{"compound": "Nb8TaW3", "space_group": "C2/m", "method": "r²SCAN", "B0 [GPa]": 204}
{"compound": "ordered In0.5Ga0.5Se", "space_group": "R3m", "method": "HSE06+D3(BJ)", "B0 [GPa]": 35}
{"compound": "chalcopyrite CdSnSb2", "method": "GGA-PBEsol", "B0 [GPa]": 43}
{"compound": "CGeSi4", "space_group": "P3m1", "method": "GGA-PBEsol", "B0 [GPa]": 100}
{"compound": "LaFe2SiP", "space_group": "I4mm", "method": "SevenNet-l3i5 (machine-learned potential)", "B0 [GPa]": 108}
{"compound": "Zr2ZnSi2", "space_group": "C2/c", "method": "GGA-PBEsol", "B0 [GPa]": 143}
{"compound": "Hf4N4SO", "space_group": "Cmmm", "method": "GGA-PBEsol", "B0 [GPa]": 149}
{"compound": "ordered Ag2ZnIn0.5Ga0.5", "space_group": "Cmmm", "method": "PET-MAD-S 1.6 (machine-learned potential)", "B0 [GPa]": 73}
{"compound": "Na3Ir3SeS5", "space_group": "Cm", "method": "PET-OMAD-S (machine-learned potential)", "B0 [GPa]": 68}
{"compound": "InScGe2O7", "space_group": "C2", "method": "SevenNet-0+D3(BJ) (machine-learned potential)", "remark": "doubtful: the cell is unstable against strain in DFT", "B0 [GPa]": 136}
{"compound": "Na2AgAuTe2", "space_group": "P-6m2", "method": "GGA-PBEsol", "B0 [GPa]": 34}
{"compound": "Sr3In4O9", "space_group": "R3", "method": "SevenNet-0 (machine-learned potential)", "B0 [GPa]": 117}
{"compound": "ordered Mo0.25W0.75C", "space_group": "Cm", "method": "HSE", "B0 [GPa]": 209}
{"compound": "ordered Hf1.5Ti0.5BiP", "space_group": "P3m1", "method": "PET-OMAD-S (machine-learned potential)", "B0 [GPa]": 115}
{"compound": "WRuNi2", "space_group": "I-4m2", "method": "HISS", "B0 [GPa]": 315}
{"compound": "SrAlGaS4", "space_group": "I222", "method": "PET-OMat-S (machine-learned potential)", "B0 [GPa]": 36}